Simulation summary

TiTa5Al2C4 in P3m1, Ge substituting for Al (next to 6 Al and 6 Ta), on 1 of 8 sublattice sites
functional: HSE12
density of states within about 0.4 eV of the Fermi energy: 0.190 states/eV per atom

La3IrAu in Cmcm, neutral Ir vacancy, simulation box of 30 atoms
functional: OFR2
density of states within about 0.4 eV of the Fermi energy: 1.106 states/eV per atom

PtTa2Te2Se4 in C2/m
functional: optPBE-vdW
density of states within about 0.4 eV of the Fermi energy: 0.189 states/eV per atom

Mg4FeCu15In4 in R3m
functional: HSE12s
density of states within about 0.4 eV of the Fermi energy: 0.342 states/eV per atom
spin polarization near EF: -2.72 %
largest on-site spin moment: 3.126 μB

BaGaP2O8 in C2/m, C substituting for P, 1 in 8
functional: r²SCAN+D4
remark: doubtful: the average over energy may be far from the value at the Fermi level itself, and can even change the other way
density of states within about 0.4 eV of the Fermi energy: 0.658 states/eV per atom

ZrAgZn2 in P4/mmm, Al substituting for Zn, on 1 of 16 sublattice sites
functional: HSE06
density of states within about 0.4 eV of the Fermi energy: 0.443 states/eV per atom

VSn3S8 in R-3m, neutral S-on-Sn antisite, 24-atom cell
functional: r2SCAN
density of states within about 0.4 eV of the Fermi energy: 0.144 states/eV per atom
spin polarization near EF: 43.49 %
total spin magnetic moment of the cell: 2 μB
largest on-site spin moment: 1.680 μB

Hf3SiC in Cmcm, neutral Si vacancy, simulation box of 30 atoms
functional: HSE06
density of states within about 0.4 eV of the Fermi energy: 0.430 states/eV per atom

Y3ScGe8 in C222
functional: r²SCAN+SOC
density of states within about 0.4 eV of the Fermi energy: 0.358 states/eV per atom

Y8Ge5S in I-4, neutral Y vacancy (3-fold site), simulation box of 28 atoms
functional: r²SCAN+rVV10
density of states within about 0.4 eV of the Fermi energy: 0.444 states/eV per atom

Ba2Au3InGa4 in P-4m2, neutral Ba vacancy, simulation box of 30 atoms
functional: HSE06
density of states within about 0.4 eV of the Fermi energy: 0.432 states/eV per atom

Sc2Rh4ZnGa in P4/mmm, neutral Ga vacancy, simulation box of 32 atoms
functional: HSE06
density of states within about 0.4 eV of the Fermi energy: 0.320 states/eV per atom

ScHfN2 in P63/mmc
functional: r²SCAN+D3(BJ)
density of states within about 0.4 eV of the Fermi energy: 0.264 states/eV per atom

Ag2RhCl6 in R-3, neutral Rh-on-Ag antisite, 36-atom cell
functional: rVV10
density of states within about 0.4 eV of the Fermi energy: 0.697 states/eV per atom

Zr4Zn2In5 in P2/m, Hg substituting for Zn, Hg doping level: 25%
functional: PBEsol
density of states within about 0.4 eV of the Fermi energy: 0.498 states/eV per atom

delta-Al3Ni2, Ag substituting for Ni, on 1 of 12 sublattice sites
functional: PBEsol
density of states within about 0.4 eV of the Fermi energy: 0.280 states/eV per atom

MgMnSi in P4/nmm, neutral Mn vacancy, 24-atom cell
functional: PBEsol
density of states within about 0.4 eV of the Fermi energy: 0.569 states/eV per atom
spin polarization near EF: 3.21 %
total spin magnetic moment of the cell: 11.13 μB
largest on-site spin moment: 2.147 μB

Ta5Mo4Fe in P4/mmm
functional: r2SCAN
density of states within about 0.4 eV of the Fermi energy: 0.674 states/eV per atom
spin polarization near EF: 5.99 %
largest on-site spin moment: 1.775 μB

TaCuGe in Pnma, neutral Ta vacancy, simulation box of 24 atoms
functional: HISS
density of states within about 0.4 eV of the Fermi energy: 0.236 states/eV per atom

Y5Sn3 in P6_3/mcm, As substituting for Sn, on 1 of 12 sublattice sites
functional: HSE06
density of states within about 0.4 eV of the Fermi energy: 0.470 states/eV per atom

TaPd2 in Immm, Si substituting for Pd, on 1 of 18 sublattice sites
functional: r2SCAN
density of states within about 0.4 eV of the Fermi energy: 0.511 states/eV per atom

Ca3ZnO in R-3m, F substituting for O, on 1 of 7 sublattice sites
functional: HSE06
density of states within about 0.4 eV of the Fermi energy: 0.425 states/eV per atom

Ta2V3W in R-3m
functional: HSE06
remark: doubtful: the average over energy may be far from the value at the Fermi level itself, and can even change the other way
density of states within about 0.4 eV of the Fermi energy: 0.477 states/eV per atom

Sr2Ru2As2N in C2/m
functional: TM
density of states within about 0.4 eV of the Fermi energy: 0.503 states/eV per atom

MnIr3Al2 in P4/mmm, neutral Mn vacancy, simulation box of 24 atoms
functional: LAK
density of states within about 0.4 eV of the Fermi energy: 0.367 states/eV per atom
spin polarization near EF: 18.32 %
total spin magnetic moment of the cell: 3.706 μB
largest on-site spin moment: 3.872 μB

MgLa2Ni4Ge3 in P-4m2
functional: r²SCAN+rVV10
density of states within about 0.4 eV of the Fermi energy: 0.686 states/eV per atom

Ba2SnBi2 in P4/mbm, neutral H interstitial defect, simulation box of 30 atoms
functional: r²SCAN+SOC
density of states within about 0.4 eV of the Fermi energy: 0.443 states/eV per atom

Ba2Au3AgGa4 in C222, Ca substituting for Ba, on 1 of 6 sublattice sites
functional: PBEsol
density of states within about 0.4 eV of the Fermi energy: 0.510 states/eV per atom

Ba2AgGa3 in Fmmm
functional: r²SCAN+SOC
density of states within about 0.4 eV of the Fermi energy: 0.641 states/eV per atom

Ta3Mo3Al2C4 in P-3m1
functional: HLE17
density of states within about 0.4 eV of the Fermi energy: 0.528 states/eV per atom

BaNbP2O8 in C2/m, S substituting for O (site 2 of 3), on 1 of 24 sublattice sites
functional: HISS
remark: doubtful: the average over energy may be far from the value at the Fermi level itself, and can even change the other way
density of states within about 0.4 eV of the Fermi energy: 0.175 states/eV per atom

Sc3Pt7Si4 in P-1
functional: HISS
density of states within about 0.4 eV of the Fermi energy: 0.262 states/eV per atom